Computed values

crystal; space group; case; functional; remark; result
monoclinic lanthanum tantalate; -; O self-interstitial (O_i); r2SCAN with HSE06 band edges; further charges may be stable; "transition level ε(2+/4+) measured from the VBM 0.77 eV; transition level ε(2+/4+) measured down from the CBM 4.25 eV; transition level ε(+/2+) measured from the VBM 0.90 eV; transition level ε(+/2+) measured down from the CBM 4.13 eV; transition level ε(0/+) measured from the VBM 0.94 eV; transition level ε(0/+) measured down from the CBM 4.09 eV"
C; Fd-3m; Ge on C's site next to Si on C's site; r2SCAN meta-GGA; -; E_bind for Ge_C^0 + Si_C^0 -> (Ge_C–Si_C)^0 (isolated defects minus complex) -2.79 eV
Pt3Ge; C2/m; (11-1) face, top layer Pt, then PtGe; r2SCAN meta-GGA; -; vacuum work function 5.24 eV
magnesium tin nitride (MgSnN2); I-42d; vacant N site (Va_N); DD-RSH-CAM; -; "transition level ε(2+/3+) measured from the VBM 0.40 eV; transition level ε(2+/3+) measured down from the CBM 2.17 eV; transition level ε(+/2+) measured from the VBM 0.53 eV; transition level ε(+/2+) measured down from the CBM 2.04 eV; transition level ε(0/+) measured from the VBM 2.55 eV; transition level ε(0/+) measured down from the CBM 0.03 eV"
ZrRh2Pt; P4/mmm; (001) face, top layer ZrPt, then 2 Rh and, on the other side, top layer 2 Rh, then ZrPt; r2SCAN meta-GGA; -; "γ_avg 2.50 J/m²; mean tensile surface stress averaged over in-plane directions 2.0 N/m"
NiAs-type chromium antimonide; P63/mmc; (0001) face, top layer a half layer of Cr, then Sb; r2SCAN meta-GGA; -; half the trace of the surface stress tensor (tensile positive) 0.8 N/m
inverse spinel magnesium gallate; Imma; Ga self-interstitial (Ga_i), in the growth that favours it most; r2SCAN with HSE06 band edges; further charges may be stable; "E_f(q = +3, E_F = E_VBM) -5.37 eV; E_f(q = +1, E_F = E_VBM) 1.83 eV"
barium diselenide (BaSe2); C2/c; N replacing Se (N_Se); r2SCAN+rVV10 with HSE06 band edges; -; "unpaired-spin count for q = +1 2; unpaired-spin count for q = 0 1; unpaired-spin count for q = -1 0.00"
Li2Pt(IO3)6; P3; N on O's site, site 3d at 0.53 0.39 0.32, in equilibrium with the phases into which the crystal would decompose; r2SCAN with HSE06 band edges; -; "E_f(q = +3, E_F = E_VBM) 0.62 eV; E_f(q = +2, E_F = E_VBM) 1.62 eV; E_f(q = +1, E_F = E_VBM) 2.90 eV; E_f(q = 0, E_F = E_VBM) 4.42 eV; E_f(q = -1, E_F = E_VBM) 6.65 eV"
AlNbxTa1−xO4 (x = 0.5); C2/m; substitutionally disordered alloy; r2SCAN meta-GGA; -; cell volume per atom 11.8 Å³/atom
hcp Hf; P63/mmc; dilute Ba solute; r2SCAN meta-GGA; it replaces Hf; "heat of solution ΔH_sol from the pure element 3.01 eV; enthalpy of solution at saturation 3.01 eV; volume change 11.8 Å³ per solute atom"
monoclinic gallium oxide; -; S–vacancy defect pair (S_O–Va_Ga); PBE0; S_O–v_Ga can rearrange into a lower defect; "transition level ε(-/0) measured from the VBM 3.33 eV; transition level ε(3-/-) measured from the VBM 3.44 eV"
potassium hexabromoselenate (K2SeBr6); P4/mnc; (201) face, top layer a half layer of Br, then a half layer of Br, a half layer of K2Br2, a half layer of Br, Se, a half layer of Br and K2Br2, from the bulk band edges; HSE06 hybrid DFT; -; ionization energy 6.98 eV
La5Pb3; P63/mcm; (10-11) face, top layer La, then Pb; r2SCAN meta-GGA; -; half the trace of the surface stress tensor (tensile positive) 0.9 N/m
Ca2MnAlO5; Ima2; neutral O vacancy, site 8c at 0.01 0.75 0.24, O-rich; r2SCAN+U; -; E_form 3.58 eV
Ba2V3O9; P21; (100) face, top layer O (out of 3 O), then 2 O (out of 3 O) and V, from the bulk band edges; r2SCAN meta-GGA; -; electron affinity (EA) 5.27 eV